DFT results

We ran DFT-PBEsol on Sb_n (n = 5) on O-precovered W(110) (½ ML O in threefold hollows, 2×1 periodicity) (most stable cluster geometry obtained, surface reaction not included) (remark: the same calculation in r2SCAN+rVV10 missed its lab check; a larger cell may hold a lower, longer shape; the flat form isn't level) and found that its E_detach (one atom to an isolated adatom) is -0.08 eV.

When 3-atom Mn cluster on the Al(111) surface (most stable cluster geometry obtained, surface reaction not included) is calculated with RPBE (remark: the same calculation in r2SCAN+rVV10 missed its lab check; rests on an intact structure that is metastable against reacting with the surface), the E_detach (one atom to an isolated adatom) is 0.90 eV.

When Fe4 cluster adsorbed on monolayer WS2 (most stable cluster geometry obtained, surface reaction not included) is calculated with rev-vdW-DF2 (remark: the same calculation in r2SCAN+rVV10 missed its lab check; rests on an intact structure that is metastable against reacting with the surface), the E_detach (one atom to an isolated adatom) is 1.80 eV and the E_2 + E_2 − EN (adsorbed clusters, N the total number of atoms) is 2.46 eV.

We ran r²SCAN+rVV10 on a cluster of 5 niobium atoms on an octahedrally coordinated (1T) HfS2 monolayer (most stable cluster geometry obtained, surface reaction not included) (remark: this method missed its lab check; rests on an intact structure that is metastable against reacting with the surface) and found that its E_detach (one atom to an isolated adatom) is 0.51 eV.

We ran r²SCAN+rVV10 on a 4-atom Co cluster on α-cristobalite SiO2(101) with 4.9 single silanols per nm² (lowest form found, unreacted with the surface) (remark: this method missed its lab check; may include a change of the surface itself; rests on an intact structure that is metastable against reacting with the surface) and found that its E_detach (one atom to an isolated adatom) is 2.43 eV.

When a supported Pt5 cluster on the bare (10-10) facet of ZnO in the wurtzite (B4) structure (most stable cluster geometry obtained, surface reaction not included) is calculated with r²SCAN+rVV10 (remark: this method missed its lab check; the intact adatom is only metastable; rests on an intact structure that is metastable against reacting with the surface), the E_detach (one atom to an isolated adatom) is 1.94 eV.

We ran r²SCAN+rVV10 on a 4-atom Pd cluster on bare Si(100), with buckled dimers (p(2×2)) (lowest form found, unreacted with the surface) (remark: this method missed its lab check; an atom lies within the surface; may include a change of the surface itself; includes the cost of raising sunken adatoms to the surface; the intact adatom is only metastable; rests on an intact structure that is metastable against reacting with the surface; the flat form isn't level) and found that its E_detach (one atom to an isolated adatom) is 0.68 eV.

When a 5-atom Re cluster on Ta(110) (lowest form found, unreacted with the surface) is calculated with r²SCAN+rVV10 (remark: this method missed its lab check; the program warned about an electronic state), the E_detach (one atom to an isolated adatom) is 0.40 eV.

We ran DFT-PBEsol on Ag4 cluster adsorbed on monolayer MoSe2 (most stable cluster geometry obtained, surface reaction not included) (remark: the same calculation in r2SCAN+rVV10 missed its lab check; the program warned about an electronic state) and found that its E_detach (one atom to an isolated adatom) is 1.34 eV.

We ran RPBE on Sb6 cluster adsorbed on the bare (100) surface of distorted cubic TaN (most stable cluster geometry obtained, surface reaction not included) (remark: the same calculation in r2SCAN+rVV10 missed its lab check; a larger cell may hold a lower, longer shape; a cluster reacted with the surface in this method; a soft, vacancy-free slab, unlike the real crystal) and found that its E_detach (one atom to an isolated adatom) is 0.76 eV.

When 4-atom Mn cluster on a free-standing MoS2 monolayer with 1/16 of the top-layer S atoms removed (most stable cluster geometry obtained, surface reaction not included) is calculated with rev-vdW-DF2 (remark: the same calculation in r2SCAN+rVV10 missed its lab check; each separated part has a vacancy of its own; rests on an intact structure that is metastable against reacting with the surface), the E_detach (one atom to an isolated adatom) is -0.58 eV.